{"compound": "(11-20) face of 4H-SiC, initially bare, after adsorbing 0.9 HCl per square nanometre", "system": "1.07 nm² surface cell", "method": "r²SCAN+rVV10", "remark": "from a provisional projection", "mean H-C ICOHP (added H bonded to 1 C) [eV]": -7.93, "mean H-C bond order ICOBI (added H bonded to 1 C)": 0.89}